When InP:N (F-43m, [N] = 1.2×10²¹ cm⁻³, 6.25% of the P sublattice) (periodically arranged neutral impurities, cell dimensions from r2SCAN+rVV10 for the undoped crystal, no spin-orbit interaction) is calculated with DFT-r2SCAN (remark: not checked against measurements), the free-carrier-to-dopant ratio n_free/N_dop (carriers in host bands) is 0.00.
When AlP (F-43m) with Ge on 1.56% of the P sites (3.8×10²⁰ cm⁻³) (periodic array of neutral dopants, at the undoped r2SCAN lattice, site symmetry 3m, no spin-orbit coupling) is calculated with TASK on r2SCAN geometries (remark: not checked against measurements; another form is close in energy, and other methods may prefer it; one dopant per cell can't show mixed charge states), the free-carrier-to-dopant ratio n_free/N_dop (carriers in host bands) is 0.00.
We ran LAK on r2SCAN geometries on GaAs:Y (F-43m, [Y] = 1.4×10²¹ cm⁻³, 6.25% of the Ga sublattice) (periodically doped with neutral impurities, r2SCAN cell parameters from before doping, excluding SOC) (remark: not checked against measurements) and found that its free-carrier-to-dopant ratio n_free/N_dop (carriers in host bands) is 0.00.
When β-Ga2O3 (C2/m) with Tl on 1.67% of the Ga sites (6.3×10²⁰ cm⁻³) (periodic array of neutral dopants, site beside 6 O, at the undoped r2SCAN lattice, site symmetry m, no spin-orbit coupling) is calculated with DFT-r2SCAN (remark: not checked against measurements; another form is close in energy, and other methods may prefer it), the free-carrier-to-dopant ratio n_free/N_dop (carriers in host bands) is 0.00.
We ran TASK on r2SCAN geometries on Ta-substituted rutile GeO2 (P42/mnm) ([Ta] = 1.5×10²¹ cm⁻³, 4.17% of Ge sites) (periodically doped with neutral impurities, r2SCAN cell parameters from before doping, excluding SOC) (remark: not checked against measurements; one dopant per cell can't show mixed charge states) and found that its free-carrier-to-dopant ratio n_free/N_dop (carriers in host bands) is 0.00.
We ran HSE06 on r2SCAN geometries on oxygen-doped 4H-SiC (P6_3mc) containing 3.0×10²¹ cm⁻³ of substitutional O_C (6.25% of that sublattice) (q = 0 dopants repeated periodically, hexagonal site bonded to 4 Si, r2SCAN lattice constants of the undoped host, Cₛ site symmetry, spin-orbit omitted) (remark: not checked against measurements; the structure may be peculiar to so small a cell; another form is close in energy, and other methods may prefer it; one dopant per cell can't show mixed charge states) and found that its free-carrier-to-dopant ratio n_free/N_dop (carriers in host bands) is 0.00.
We ran DFT-r2SCAN on InGaZnO4 (R3m) containing 1.4×10²¹ cm⁻³ of Re_Ga defects (11.1% of Ga sites) (crystalline, separate Ga and Zn layers, periodic dopants (q = 0, site sym. m), undoped r2SCAN cell, w/o SOC) (remark: not checked against measurements; another form is close in energy, and other methods may prefer it; one dopant per cell can't show mixed charge states) and found that its free-carrier-to-dopant ratio n_free/N_dop (carriers in host bands) is 0.00.
When SnO2 (tetragonal, P42/mnm) with 4.17% Te occupancy of the Sn site (1.1×10²¹ cm⁻³) (periodically doped with neutral impurities, r2SCAN cell parameters from before doping, excluding SOC) is calculated with LAK on r2SCAN geometries (remark: not checked against measurements; one dopant per cell can't show mixed charge states), the free-carrier-to-dopant ratio n_free/N_dop (carriers in host bands) is 0.00.
When 4H-SiC (P63mc) with Se on 6.25% of the C sites (3.0×10²¹ cm⁻³) (periodic array of neutral dopants, site beside 4 Si (hexagonal), at the undoped r2SCAN lattice, site symmetry 3m, no spin-orbit coupling) is calculated with HSE06 on r2SCAN geometries (remark: not checked against measurements; the structure may be peculiar to so small a cell; another form is close in energy, and other methods may prefer it; one dopant per cell can't show mixed charge states), the free-carrier-to-dopant ratio n_free/N_dop (carriers in host bands) is 0.00.
We ran DFT-r2SCAN on GaAlAs2 (P-4m2) with O on 1.56% of the As sites (3.4×10²⁰ cm⁻³) (ordered alloy, periodic array of neutral dopants, at the undoped r2SCAN lattice, site symmetry mm2, no spin-orbit coupling) (remark: not checked against measurements; another form is close in energy, and other methods may prefer it; one dopant per cell can't show mixed charge states) and found that its free-carrier-to-dopant ratio n_free/N_dop (carriers in host bands) is 0.00.
When Te-doped β-Ga2O3 (C2/m, 4.17% of Ga sites substituted, 1.6×10²¹ cm⁻³) (periodic supercell, dopant charge state q = 0, site next to 6 O, undoped r2SCAN cell parameters, site point group m, SOC not included) is calculated with TASK on r2SCAN geometries (remark: not checked against measurements; another form is close in energy, and other methods may prefer it; one dopant per cell can't show mixed charge states), the free-carrier-to-dopant ratio n_free/N_dop (carriers in host bands) is 0.00.
When AlSb (space group F-43m) doped with 2.7×10²⁰ cm⁻³ O occupying 1.56% of the Sb sublattice (neutral-dopant supercell, cell held at the pristine r2SCAN+rVV10 lattice, point symmetry 3m at the site, spin-orbit coupling omitted) is calculated with DFT-r2SCAN (remark: not checked against measurements; one dopant per cell can't show mixed charge states), the free-carrier-to-dopant ratio n_free/N_dop (carriers in host bands) is 0.00.